Simulation summary

According to r2SCAN, a Zn atom (bonded to 3 O; 2.37 Å from the defect) at an O vacancy (charge 0; the missing O was bonded to 1 Ga and 2 Zn; nearest metals Ga at 1.4 Å, Zn at 1.6 Å, Zn at 2.4 Å, Zn at 3.2 Å and In at 3.5 Å) in a-InGaZnO$_4$ at a low density of 5.24 g/cm³ (remark: not checked against measurements; a learned potential made the glass; with the core hole its sign may differ) has an initial-state zinc 1s core-electron binding energy minus its mean value in the film without defects of 0.77 eV and a ΔE$_B$(Zn 1s, initial state) with respect to the same site in the defect-free cell of 0.12 eV.